| compound | symmetry | system | method | remark | result |
|---|---|---|---|---|---|
| β-NaFeO2-type ZnGeN2 | - | - | Boltzmann equation in r2SCAN | - | relative coherence contribution to the lattice thermal conductivity at room temperature (BTE, r2SCAN) 0.30 %; κ_ph anisotropy ratio (max/min, 300 K, r2SCAN-BTE) 1.10; lattice thermal conductivity along the least conductive direction at room temperature (BTE, r2SCAN) 62.34 W/mK; average phonon broadening relative to mode frequency at room temperature from the BTE with the r2SCAN functional 0.72 %; average lattice thermal conductivity at room temperature (r2SCAN) 65.0 W/mK |
| ZrAu3 | Pmmn | - | r²SCAN | - | enthalpy of formation -0.55 eV per atom |
| pyrite-type CdS2 | Pa-3 | - | Boltzmann equation in r2SCAN | - | relative coherence contribution to the lattice thermal conductivity at room temperature (BTE, r2SCAN) 6.59 %; κ_ph anisotropy ratio (max/min, 300 K, r2SCAN-BTE) 1.00; lattice thermal conductivity along the least conductive direction at room temperature (BTE, r2SCAN) 2.84 W/mK; average phonon broadening relative to mode frequency at room temperature from the BTE with the r2SCAN functional 4.65 %; BTE-calculated mean phonon thermal conductivity κ_ph at room temperature using the r²SCAN functional 2.84 W/mK |
| HfZrSb | P4/nmm | (001) surface | r²SCAN | - | work function 3.22 eV |
| ordered CdSe0.75S0.25 | Pmn2_1 | - | r2SCAN+rVV10 | - | lattice thermal conductivity along the a axis at room temperature from the Boltzmann transport equation with r2SCAN 4.41 W/mK; b-axis κ_l at room temperature obtained by solving the BTE with the r²SCAN functional 4.63 W/mK; κ_L along c at room temperature (r2SCAN-BTE) 4.96 W/mK; phonon mean free path at 50% cumulative lattice thermal conductivity at room temperature (BTE, r2SCAN) 152.2 nm; r2SCAN-BTE orientationally averaged lattice thermal conductivity at room temperature in the isotopically pure limit 4.74 W/mK; four-phonon scattering rate of heat-carrying phonons normalized to their total rate at room temperature (Boltzmann equation, r2SCAN functional) 40.5 % |
| Rb3Pd4F12 | Im-3m | - | r²SCAN | - | magnetization M 0.00 μB per atom |
| AgCuHgSnTe4 | I-4 | - | r²SCAN | without scattering by electrons | lattice thermal conductivity along the a axis at room temperature from the Boltzmann transport equation with r2SCAN 1.52 W/mK; b-axis κ_l at room temperature obtained by solving the BTE with the r²SCAN functional 1.52 W/mK; κ_L along c at room temperature (r2SCAN-BTE) 1.39 W/mK; r2SCAN-BTE orientationally averaged lattice thermal conductivity at room temperature in the isotopically pure limit 1.48 W/mK; lattice contribution to the thermal conductivity at room temperature, maximized over direction (Boltzmann equation, r2SCAN functional) 1.52 W/mK |
| Pd2InTe | P21/c | - | r2SCAN, for the best-conducting or the mean polarisation | - | lowest plasmon excitation energy (polarization-averaged or polarized along the best-conducting direction) 14.34 eV |
| La5Si3O | I4/mcm | (102) face | r²SCAN | - | work function 2.82 eV |
| Li4Ca3P4 | Immm | - | DD-RSH-CAM | - | calculated E_g^dir − E_g (DD-RSH-CAM) 0.23 eV |
| AgZn2GaSe4 | I-42m | - | HSE06 | - | magnetization M 0.00 μB per atom |
| Bi10Te3 | R-3m | - | r2SCAN+rVV10 | without scattering by electrons; metallic, and in good metals electrons carry most of the heat; the lattice part leaves out scattering by electrons, so may be too high | r2SCAN-BTE orientationally averaged lattice thermal conductivity at room temperature in the isotopically pure limit 1.57 W/mK |
| V6O11 | P-1 | - | r2SCAN+U, with HSE06's ε∞ | - | ε(0) 25.5 |
| AgMg2GaSe4 | I-42m | - | r2SCAN+rVV10 | - | K_0 55 GPa |
| Ta2Be3Zn | R-3m | (02-21) surface | r2SCAN+rVV10 | - | specific surface energy 2.88 J/m^2 |
| ThMg4Rh2 | P4_2/mnm | - | r²SCAN | - | shear modulus 31 GPa; Young's modulus (Y) 82 GPa |